Computed values

Ta substituting for Al at the Σ5 (310)[001] symmetric tilt grain boundary in RhAl with the CsCl structure, solute on the roomiest Al site, 0.84 nm² of boundary per solute atom / r2SCAN (remark: not checked against measurements) / energy of the segregated solute minus that of the solute on a substitutional site in bulk RhAl: -1.06 eV